Simulation summary

formula  space group  method  remark  magnetic moment per atom [μB per atom]
Ti₃As₄  C2/m  r2SCAN+rVV10  the magnetic order is undecided  0.0
KLaRe₂O₆  Pmn2₁  HSE  -  0.0
Na₃Mn₃Si₂O₁₀  Pm  r2SCAN+U  -  0.2
Cu₂Co₂O₃  Amm2  r2SCAN+U  -  0.0
Mg₃CdS₄  P4̄3m  r²SCAN  -  0.0
B2S3  Cm  r²SCAN  -  0.0
Zr3MoN6  Ia-3  r²SCAN  -  0.0
double perovskite Nd₂MgIrO₆  -  r²SCAN  4f moments left out; the magnetic order is undecided  0.0
Lu₆CdSnO₁₂  C2/c  HSE  -  0.0
CeYO3  Pnma  r²SCAN  the magnetic order is undecided  0.2
Fe₂Ni₂Ir  P4₂/mnm  r²SCAN  -  1.7
Ir₂VO₇  Cc  r2SCAN+rVV10  -  0.0
VCo  Pm3̄m  r²SCAN  -  1.0
MnIr  P6₃/mmc  r²SCAN  -  0.0
Mn₃SiBi₂  Amm2  r2SCAN+rVV10  -  0.2
Ti₃O₅  P2₁/c  r2SCAN+U  -  0.1